Simulation summary

near-interface Al_Ga plus F in an a-Al<sub>2</sub>O<sub>3</sub>/a-InGaZnO<sub>4</sub> stack, 2.2 Å into the a-InGaZnO<sub>4</sub> from interface 1 by HISS (remark: one site in one model; an unsure charge correction; not checked against measurements) -> binding energy (positive if bound) relative to a free F atom (Fermi level at the CBM of amorphous InGaZnO4) 4.25 eV